Simulation summary

[GGA-PBEsol] CdClHO in P63mc, No. 186: electron effective mass = 0.30 m_e
[PBEsol+D3(BJ)] AgNaSe in P4/nmm, No. 129, (1+1) SL: volume = 21.5 Å³/atom
[PBE+D3(BJ)] MoSSe, 2D form, parallel bilayer, Se-on-Mo stacking: binding energy of the two layers = 0.512 J/m²
[LDA+U] Br2Co, 2D form, bilayer, one layer rotated by 180°, Br over deeper-lying Br: electron affinity = 4.80 eV
[PBE+D3(BJ)] ordered Mo0.5W0.5SSe in P-6m2, No. 187, (1+1) SL: volume = 18.5 Å³/atom
[PBE+D3(BJ)] In2AlGaSSe3 in P3m1, 1 + 1 superlattice: volume = 26.0 Å³/atom
[GGA-PBE] ordered SrPd2AsSb0.5P0.5 in P4mm, No. 99, (2+2) SL: volume = 20.7 Å³/atom
[PET-OMat-S (machine-learned potential)] MoWN2 in P-6m2, 4 + 4 superlattice: volume = 10.1 Å³/atom
[r2SCAN meta-GGA] FeCo2Ni in P4/mmm: magnetic moment = 1.78 μB/atom
[MACE-MPA-0 (machine-learned potential)] AlCGaO in R3m, No. 160, (1+1) SL: elastic constant C44 = 47.63 GPa, highest zone-centre vibration of the computed cell = 658.3 cm⁻¹
[HSE06 hybrid DFT] InTe, 2D form, parallel bilayer, Te-on-In stacking (remark: doubtful): ionization potential = 5.37 eV
[GGA-PBEsol] Cd2MgN2 in I4/mmm, No. 139: computed band gap = 0.00 eV